First-principles data

With DFT (LDA), we obtain for Ni6CuAgAl8 [Cmmm] (remark: doubtful: it includes the strain energy of another functional's geometry) a ΔE_mix vs. Cmmm Ni3AgAl4 and Cmmm Ni3CuAl4 of 7.106 meV per atom.